Formula; Symmetry; Theory; Result
ThS; Fm-3m; r²SCAN, harmonic; "lowest optical phonon at Γ (negative if imaginary) by r2SCAN 275 cm⁻¹; highest phonon at Γ without the LO shift by r2SCAN 275 cm⁻¹; lowest phonon among the waves that double the cell (negative if imaginary) by r2SCAN 51 cm⁻¹; most imaginary phonon (negative, or 0 if there is none) by r2SCAN 0 cm⁻¹; top of the phonon spectrum by r2SCAN 307 cm⁻¹; mean phonon frequency by r2SCAN 184 cm⁻¹"
GaAl3(AsO4)4; I-4; r²SCAN, harmonic; "lowest optical phonon at Γ (negative if imaginary) by r2SCAN 38 cm⁻¹; highest phonon at Γ without the LO shift by r2SCAN 1003 cm⁻¹; lowest phonon among the waves that double the cell (negative if imaginary) by r2SCAN 34 cm⁻¹; most imaginary phonon (negative, or 0 if there is none) by r2SCAN 0 cm⁻¹; top of the phonon spectrum by r2SCAN 1025 cm⁻¹; mean phonon frequency by r2SCAN 455 cm⁻¹"
rock-salt thorium monoselenide; -; r²SCAN, harmonic; "lowest optical phonon at Γ (negative if imaginary) by r2SCAN 185 cm⁻¹; highest phonon at Γ without the LO shift by r2SCAN 185 cm⁻¹; lowest phonon among the waves that double the cell (negative if imaginary) by r2SCAN -38 cm⁻¹; most imaginary phonon (negative, or 0 if there is none) by r2SCAN -38 cm⁻¹; top of the phonon spectrum by r2SCAN 191 cm⁻¹"
plumbous chloride (PbCl2); Fm-3m; r²SCAN+rVV10, harmonic; "lowest optical phonon at Γ (negative if imaginary) by r2SCAN 78 cm⁻¹; highest phonon at Γ without the LO shift by r2SCAN 185 cm⁻¹; lowest phonon among the waves that double the cell (negative if imaginary) by r2SCAN 33 cm⁻¹; most imaginary phonon (negative, or 0 if there is none) by r2SCAN 0 cm⁻¹; top of the phonon spectrum by r2SCAN 215 cm⁻¹; mean phonon frequency by r2SCAN 110 cm⁻¹"